crystal  symmetry  case  functional  remark  formation energy per atom [eV atom⁻¹]
GaYO3  R-3, rhombohedral  ordered R-3 structure with 43% unlike-atom pairs  RPBE  doubtful: it includes the strain energy of another functional's geometry  -2.48